Computed values

r2SCAN meta-GGA run on monoclinic Ga2S3 in Cc, Pb substituting for Ga (site 2 of 2), 1 in 12 finished: lattice constant a = 11.43 Å, lattice constant b = 6.549 Å, lattice constant c = 7.082 Å, mean distance from the doped site to its 4 nearest neighbours = 2.679 Å, change in volume per atom = 3.820 %
r2SCAN meta-GGA run on La6AlSb2 in P-62m, (10-10) facet, 7.3 Å film finished: density of states within about 0.2 eV of the Fermi level = 1.680 states/eV per atom
DFT (PBEsol) run on Ti3Ru in Fm-3m, (110) surface, 6.6 Å film finished: work function = 4.31 eV
WC run on Ba3Lu2O6 in I4/mmm, (101) surface, 4.2 Å film (remark: doubtful: it includes the strain energy of another functional's geometry) finished: surface energy = 0.78 J/m²